{"compound": "interfacial Cr at coincident Mo(110)/3C-SiC(111) (Si-terminated)", "system": "most favorable segregation site, 1 solute per 0.84 nm², supercell with 6:5 surface cells, rotation angle 19.5°, in-plane strains in SiC of 2.3% and 0.2%", "method": "r²SCAN", "remark": "an idealized interface, with no sites tried inside the SiC", "smallest Cr-Mo spacing around the Cr solute [Å]": 2.46, "smallest Cr-C spacing around the Cr solute [Å]": 2.46, "smallest Cr-Si spacing around the Cr solute [Å]": 2.54, "Bader charge on the Cr solute atom [e]": 0.57, "magnetic moment of the Cr solute (Hirshfeld) [Bohr magnetons]": 2.93, "Voronoi polyhedral volume of the Cr solute atom [Å^3]": 16.8}